First-principles data

Cu(Pd) Σ11 (113)/[1-10] symmetric tilt grain boundary, fcc Cu host with Pd at the boundary, Cu-site substitution at the site of greatest compression, GB area per solute 0.85 nm² by DFT (r2SCAN) (remark: this method missed its lab check) → segregation energy ΔE_seg from a bulk Cu substitutional site (negative if bound) 0.04 eV